First-principles data

According to harmonic transition-state theory on optB88-vdW//rev-vdW-DF2, the bond-breaking step HCOOH* → CHOH* + oxygen adatom on molybdenum (110) with a preadsorbed N(CH3)2 density of 2.7 nm⁻² (slab cell with a surface area of 1.12 nm²) (remark: the same calculation in rev-vdW-DF2 missed its lab check on clean surfaces' barriers; the barrier may be too high, as the path starts above the reactants' lowest state; any barrier to entering the layer is left out) has a common logarithm of the reaction probability per surface collision from the gas phase at 300 °C, layer blocking not included of 0.0.
At the DFT (r2SCAN) level, an O atom (bonded to 1 In and 3 Zn; 2.60 Å from the defect) at an O vacancy holding one H (charge -1; as H on metal; the missing O was bonded to 1 In and 3 Zn; nearest metals In at 1.5 Å, Zn at 1.8 Å, Zn at 1.9 Å, Zn at 2.2 Å and In at 3.3 Å) in amorphous In-Zn oxide (In:Zn = 1:3) (remark: not checked against measurements; a learned potential made the glass; it may ionize in a larger cell; metals trap two of the electrons, and in HSE06 such forms are almost never as stable as charge +1; without the cell's charged background, about 0.2 eV higher per unit of positive charge; with the core hole its sign may differ) shows an initial-state chemical shift of the O 1s binding energy from its mean in the defect-free film of 0.12 eV and an initial-state ΔBE(O 1s) vs. the same atom without the defect of -0.18 eV.
At the TASK level, a complex of hydrogen with silicon-site phosphorus close to where HfO2 meets (001)-oriented Si (at a depth of 8.5 Å in Si, measured from interface 1 between its upper (001) face and HfO2) (remark: one site in one model; the passivant doesn't stay bonded at the defect; the same calculation in HSE06 missed its lab check) shows a defect level (+2/0) above E_V of silicon of 0.02 eV.
According to r2SCAN molecular dynamics, the recoil ejection of AlF from the surface of bare α-Al2O3(0001) treated so that O is replaced by 2 F (5.1 per nm²) (one trajectory at a recoil energy of 16.07 eV, collective outward-normal kick to AlF including bridging ligands, 2 Al-O, 2 Al-F and 1 F-Al surface bonds, Al 1.70 Å below the highest atom, 1.37 nm² cell, 0 K, departing species defined as the kicked atoms and any ligands hanging on them, excluding any that split off) has a magnetic moment within the departing fragment's atomic spheres at 76.22 fs of 0.30 Bohr magnetons, a magnetic moment within the departing fragment's atomic spheres at 92.31 fs of 0.33 Bohr magnetons, a magnetic moment within the departing fragment's atomic spheres at 114.27 fs of 0.32 Bohr magnetons and a magnetic moment within the departing fragment's atomic spheres at 153.56 fs of 0.19 Bohr magnetons.
According to PBEsol on HSE06 geometries, a Si dangling bond (backed by two N and one O) with As in place of the Si (charge -1; spin moment 1 μB; 0.1 Å into the amorphous Si3N4 from the interface; nearest its centre are As at 0.0 Å, N at 1.8 Å and O at 1.8 Å) in a stack of Si3N4 capped with SiO2 (remark: atoms' shifts narrowly missed their lab check; one small model of the interface) has an initial-state N 1s BE with the defect minus that without it, for one atom 1.8 Å from the defect center of -0.30 eV, an initial-state O 1s BE with the defect minus that without it, for one atom 1.8 Å from the defect center of -0.88 eV, an initial-state Si 2p BE with the defect minus that without it, for one atom 2.9 Å from the defect center of -0.68 eV, an initial-state O 1s BE with the defect minus that without it, for one atom 2.9 Å from the defect center of -0.44 eV, an initial-state Si 2p BE with the defect minus that without it, for one atom 3.0 Å from the defect center of -1.38 eV and a defect-induced O 1s XPS binding energy shift in the initial-state approximation for the one atom of the lower-valued of 2 types located 3.1 Å from the center of the defect of -0.50 eV.
According to DFT (r2SCAN), the V_Si–C complex in TiSi2 (Cmcm, No. 63) (most stable of the nonequivalent Si vacancy sites) (remark: not checked against measurements) has a log₁₀(N_vac/N_host) for a trapped C fraction of 0.5 at T = 100 °C of -16.8, a log₁₀(N_vac/N_host) for a trapped C fraction of 0.5 at T = 400 °C of -9.8 and a log₁₀(N_vac/N_host) for a trapped C fraction of 0.5 at T = 800 °C of -6.5.
According to r2SCAN+rVV10, the reaction GaMe3 → GaMe2* + Me* (dissociative adsorption) on bare siloxane-terminated α-quartz SiO2(0001) (A_cell = 1.44 nm²) (remark: this method missed its lab check on barriers; may be largely strain) has an activation energy from the adsorbed state of 2.98 eV, an energy of the transition state with respect to the infinitely separated reactants of 2.48 eV and an overall activation energy (maximum energy increase from any state to any later state) of 2.98 eV.
At the harmonic transition-state theory on RPBE//rev-vdW-DF2 level, the reaction Hf(NH3)CpCl3* → Hf(NH2)CpCl3* + H* on Hf/N-terminated HfN(100) (remark: the barrier may be far too high, as the path may not begin at the reactant's lowest pose) shows a log10 of the reverse rate constant in s⁻¹ at 300 °C, per site at unit coverages of -12.3.
According to r2SCAN with a full core hole, an O atom (neighbours Ga at 1.93 Å (which has 5 O), In at 2.07 Å (6 O), In at 2.19 Å (6 O)) in amorphous indium gallium zinc oxide with an atomic ratio of In:Ga:Zn = 3:1:1 (defect-free, melt-quenched sample 7, broadened by 1 eV, energy scale aligned to the experimental peak of ZnO) (remark: not checked against measurements; a learned potential made the glass) has a maximum cross-section σ_max of the 1st of 3 O K-edge absorption peaks of 0.94 Mb, a σ_abs at O K-edge peak 2 of 3 of 0.71 Mb and an O K-edge absorption cross section at the 3rd of 3 peaks of 0.49 Mb.
At the hybrid DFT (HSE06) level, substitutional Gd on the Ti site in tetragonal perovskite TiBaO3 (chemical potentials referenced to the elemental phases) (remark: the perfect host is probably unstable at 0 K; a hybrid suits this metal reservoir poorly; the guest's 4f shell is frozen; not checked against measurements) shows a ΔE_f(q = +1) with the Fermi energy at the VBM of 2.22 eV.
At the B3LYP-D4/C-PCM level, the second transition state in the aqueous cleavage of the Ge-O bond of Ge(OH)3-OSiH3 (a cluster model of SiGe's oxide) by acid hydrolysis with H3O⁺ (6 further explicit waters, etchant at 1 mol/L, associative path; at this point: 2 H transfers) shows a length of the Ge–O bond to the leaving group of 1.937 angstrom and an absolute value of the imaginary frequency of 618 1/cm.
At the ωB97M-V/SMD//B3LYP-D4 level, the aqueous cleavage of the Si-O bond of SiF2-O in the ring SiF2O(SiH2O) (a cluster model of strained SiO2) by water (helped by H3PO4) (3 further explicit waters, etchant at 1 mol/L, an alternative to the lowest path found, associative path) (remark: this method missed its lab check; rough, as a constrained structure stands in for a saddle) shows an overall free-energy barrier ΔG‡ (25 °C, largest climb from the reactants or any earlier minimum) of 29.7 kJ/mol.
At the DFT (r2SCAN) level, the V_Si–B complex in TaSi2 (P6222, No. 180) (B with 7 Si and 5 Ta neighbors, incl. vacancy formation, μ_B from α-rhombohedral B, μ_Si from pure Si) (remark: not checked against measurements) shows a solution energy E_sol excluding zero-point energy of 1.41 eV.
At the DFT-PBEsol level, diffusion of the O self-interstitial along the (001) twin boundary in monoclinic HfO2 (q = -2) (remark: the same calculation in r2SCAN missed its lab check; no finite-size charge correction) shows a migration barrier E_m, [100] direction of 1.09 eV, a migration barrier E_m, [010] direction of 1.09 eV and a minimum migration barrier over directions, relative to the bulk value of 0.87 eV.
According to HSE06 on r2SCAN geometries, an O atom (bonded to 1 In and 3 Zn at 1.96 to 2.19 Å) in amorphous In-Ga-Zn oxide (In:Ga:Zn = 2:1:2) (defect-free, quenched sample 5) (remark: such values missed their lab check; a learned potential made the glass) has a ¹⁷O quadrupole coupling constant (C_Q) of -3.29 MHz.
At the RPBE//r2SCAN+rVV10 level, the reaction O-H* + InMe2(OiPr) → O-InMe(OiPr)* + CH4 (first ligand exchange) on hydroxylated bixbyite In2O3(111), OH_br density = 3.4 nm⁻² (br = bridging) (in-plane supercell area 1.78 nm²) (remark: not checked against measurements) shows a reactant adsorption energy (negative if bound) of -0.58 eV, an overall reaction energy, from separated reactants to separated products of -0.89 eV, a pre-desorption reaction energy, from separated reactants to adsorbed products of -0.72 eV and an energy cost of desorbing the gaseous product from the surface of -0.17 eV.
At the RPBE//r2SCAN+rVV10 level, the reaction O-H* + SiCl4 → O-SiCl3* + HCl (first ligand exchange) on wurtzite-type ZnO(0001) with a hydroxyl coverage of 5.6 bridging OH per nm² (A_cell = 1.08 nm²) (remark: not checked against measurements; the polar slab has an unscreened field) shows an E_ads before reaction (negative = bound) of -0.29 eV and an energy of the separated products relative to the separated reactants for the best site identified of -0.46 eV.
According to HSE06 on r2SCAN geometries, an O atom (bonded to 1 In and 3 Zn at 1.91 to 2.15 Å) in In-Zn-O in the amorphous phase (In:Zn at. ratio 1:2) (defect-free quenched configuration #7) (remark: such values missed their lab check; a learned potential made the glass; the sign means little, as η is near 1) has a ¹⁷O quadrupole coupling constant (C_Q) of -1.52 MHz.
According to ωB97M-V without VV10//ωB97X-D3(BJ), gaseous Fe(chd)(CO)3 (name: tricarbonyl(1,3-cyclohexadiene)iron) (remark: not checked against measurements) has an orientationally averaged static electronic polarizability of 20.2 Å3.
At the DFT (r2SCAN) level, a N–vacancy defect pair (N_Se–V_Se) in zincblende ZnSe (F-43m, No. 216) (charge +1, atom: Zn with 1 N at 1.91 Å and 2 Se at 2.46 Å, 1.9 Å from the defect) shows a QTAIM atomic charge of Zn in the ground state of 0.89 e and a Bader charge difference Δq of Zn (defective minus pristine crystal) of 0.08 e.
At the DFT (r2SCAN) level, Nb diffusion along the Σ5(210)[001] STGB in fcc Ir (remark: this method missed its lab check) shows an energy difference between substitutional Nb and the most stable state of Nb there of 0.00 eV, a relative energy of the substitutional Nb–vacancy pair on Ir sites, referenced to the most stable Nb state there of 1.06 eV and a relative energy of the Nb interstitial or interstitialcy, referenced to the most stable Nb state there of 1.67 eV.
At the DD-PBE0 on HSE06 geometries level, a Fe–Sn defect pair (Fe_Ga–Sn_Ga) in hexagonal GaN (charge +1, spin 5/2, about Cs symmetry, nucleus: Sn with 4 N at 2.03 to 2.04 Å, part of the defect, 3.24 Å from the atom with the most spin) shows a N↑ − N↓ in the atom's Voronoi cell of 0.008 electrons.
According to harmonic transition-state theory on rev-vdW-DF2, Ru(acac)3(ads) → Ru(acac)2(ads) + acac(ads) on CH3-precovered Ru(0001) (5.0 CH3/nm²) (1.59 nm² cell, acac: acetylacetonate) (remark: this method missed its lab check on clean surfaces' barriers; the barrier may be too high, as the path starts above the reactants' lowest state; a lower path may have been missed; may be too fast, as any rise to the separated fragments isn't counted) has a log₁₀ of the forward rate constant k_f (s⁻¹) at 200 °C of -6.5, a log₁₀ of the forward rate constant k_f (s⁻¹) at 300 °C of -2.7, a log₁₀ of the forward rate constant k_f (s⁻¹) at 400 °C of 0.0 and a common logarithm of the reaction probability per surface collision from the gas phase at 300 °C, layer blocking not included of -16.3.
According to DFT (r2SCAN), an O atom (neighbours Ga at 1.86 Å (which has 4 O), Ga at 1.89 Å (4 O), Ga at 1.95 Å (3 O); 3.18 Å from the defect) at an O vacancy (charge 0; the missing O was bonded to 2 Ga and 1 Zn; nearest metals Zn at 1.6 Å, Ga at 1.7 Å, Ga at 2.4 Å, Ga at 3.1 Å and Ga at 3.2 Å) in amorphous Ga-Zn oxide (Ga:Zn = 2:1) (remark: not checked against measurements; a learned potential made the glass; with the core hole its sign may differ) has an initial-state chemical shift of the O 1s binding energy from its mean in the defect-free film of 0.18 eV and an initial-state ΔBE(O 1s) vs. the same atom without the defect of -0.45 eV.